First-principles data

* intermetallic Sc2RuZn2 (#139): AM05 (remark: doubtful) density of states within about 0.2 eV of the Fermi energy 0.315 states/eV per atom
* intermetallic Co2NiIn2 (#160), fixed Co2NiAl2 cell: PET-OMat-S (machine-learned potential) (remark: without LO-TO splitting) highest phonon wavenumber at q = 0 (without LO–TO splitting) 327 1/cm
* intermetallic LaInAl3 (#107): PBEsol ΔEf -0.31 eV per atom
* intermetallic TiVNb6 (#123), fixed TiVMo6 cell: PBEsol density of states within about 0.2 eV of the Fermi energy 1.461 states/eV per atom
* intermetallic Sr2Au (#225): PET-OMAD-S (machine-learned potential) lowest zone-center optical phonon frequency (negative if imaginary) 84.72 1/cm
* O6RuSrTe (#149): MACE-MPA-0+D3(BJ) (machine-learned potential) K0 87 GPa
* LiRhS2 (lithium rhodium sulfide) (#164): PET-OMat-S (machine-learned potential) polycrystalline shear modulus in the Voigt-Reuss-Hill approximation 40.21 GPa, VRH Young's modulus 102.2 GPa, c11 163.2 GPa, c12 51.51 GPa, c13 41.33 GPa, c33 97.90 GPa
* intermetallic IrNiCuAl3 (#99): vdW-DF2 ΔEf -0.58 eV per atom
* CSi7 (#115): rMS-RPBEl cell volume per atom 17.6 Å³ per atom
* PdSn2 (Fm-3m): r²SCAN density of states within about 0.2 eV of the Fermi energy 0.363 states/eV per atom, mean Fermi speed 10.20 10⁵ m/s, polycrystalline shear modulus in the Voigt-Reuss-Hill approximation 22.88 GPa, VRH Young's modulus 63.30 GPa, c11 123.3 GPa, c12 74.28 GPa
* TaNbWSi6 (tantalum niobium tungsten silicide) (#3): AM05 computed bandgap 0.00 eV
* VO2 (vanadium oxide) (#225): PBEsol+DMFT computed bandgap 0.38 eV [measured: VO2 (P21/c): band gap 0.7 eV (300 K)]
* Hf3TiBi2P2 (hafnium titanium bismuth phosphide) (#156): r²SCAN D_calc 10.69 g/cc, mean nearest-neighbour (NN) spacing 2.641 angstrom, cell parameter a 3.800 angstrom, cell parameter along the c axis 13.21 angstrom, mean bond length between the Ti site and its 3 nearest neighbours 2.484 angstrom
* Ba4PoTe3 (#221), +1.6% isotropic strain within the (001) plane: r²SCAN static dielectric constant κ 12.4
* intermetallic SrPb4 (#139): HSE06 ΔEf -0.20 eV per atom
* ordered Cd0.5Zn0.5Te (#25), +2% isotropic strain within the (001) plane: PBEsol cell volume per atom 31.4 Å³ per atom